First-principles data

1. Hg₂GeSe₄ (space group I-4), (100)-plane biaxial strain: +1%: DFT (PBEsol) energy relative to the unstrained cell 0.568 meV/atom, mean in-plane stress, positive in tension 0.378 GPa
2. Al₂GeSiO₇ (space group Cm), (001)-plane biaxial strain: -0.75%: rigid-ion Morse (force field) energy relative to the unstrained cell 1.308 meV/atom, mean in-plane stress, positive in tension -2.756 GPa
3. NiZrSi₂ (space group Pmn2₁), (010)-plane biaxial strain: -0.5%: MACE-MPA-0 (machine-learned potential) energy relative to the unstrained cell 0.507 meV/atom, mean in-plane stress, positive in tension -1.151 GPa
4. Ni2Cu3 (space group C2/m), -4.5% biaxial strain in the (001) plane: PET-OMAD-S (machine-learned potential) energy relative to the unstrained cell 38.81 meV/atom, mean in-plane stress, positive in tension -13.65 GPa
5. InScN₂ (space group P3m1), (0001)-plane biaxial strain: +1.2%: DFT (PBE) energy relative to the unstrained cell 2.694 meV/atom, mean in-plane stress, positive in tension 2.388 GPa
6. NbTa₂Si₆ (space group C222), (001) biaxial strain, ε_∥ = +2%, ε_⊥ = 0: PET-OMat-S (machine-learned potential) energy relative to the unstrained cell 14.01 meV/atom, mean in-plane stress, positive in tension 7.242 GPa
7. Ru₂LaKO₆ (space group Amm2), (001)-plane biaxial strain: +3%: DFT (PBEsol) energy relative to the unstrained cell 22.74 meV/atom, mean in-plane stress, positive in tension 9.929 GPa
8. Mg2CdZnO4 (space group P3m1), -2% biaxial strain in the (11-20) plane: DFT (PBEsol) energy relative to the unstrained cell 4.787 meV/atom, mean in-plane stress, positive in tension -2.831 GPa
9. zinc-blende GaSb (space group F-43m), +2.4% biaxial strain in the (110) plane, other dimensions held: revPBE energy relative to the unstrained cell 9.535 meV/atom
10. Cs2Rb2Cl3Br (space group P4mm), +1.6% biaxial strain in the (100) plane, other dimensions held: PBE+D4 energy relative to the unstrained cell 2.090 meV/atom, mean in-plane stress, positive in tension 0.558 GPa
11. α-Si3N4 (space group P31c), +2.4% biaxial strain in the (0001) plane, other dimensions held: vdW-DF-cx (remark: doubtful: it includes the strain energy of another functional's geometry) energy relative to the unstrained cell 0.636 meV/atom
12. γ-Ge3N4 (space group Fd-3m), +3% uniaxial strain along [001]: PET-OMAD-S (machine-learned potential) energy relative to the unstrained cell 7.483 meV/atom, uniaxial stress, positive in tension 8.050 GPa
13. AlGaIn₂SbAs₃ (space group Cm), -4.5% [100] uniaxial strain, lateral dimensions fixed: DFT (PBEsol) energy relative to the unstrained cell 20.34 meV/atom, uniaxial stress, positive in tension -5.249 GPa
14. ZnRu₂Sr₆O₁₂ (space group C2/m), (001) biaxial strain, ε_∥ = +2.4%, ε_⊥ = 0: DFT (PBEsol) energy relative to the unstrained cell 12.31 meV/atom, mean in-plane stress, positive in tension 5.968 GPa
15. SnGe₅ (space group Imm2), (100)-plane biaxial strain: +0.8%: MACE-MPA-0 (machine-learned potential) energy relative to the unstrained cell 1.200 meV/atom, mean in-plane stress, positive in tension 0.948 GPa
16. In₂TeSe (space group Cm), +2.25% shear deformation between [001] and [010]: rev-vdW-DF2 energy relative to the unstrained cell 0.977 meV/atom, shear stress 0.420 GPa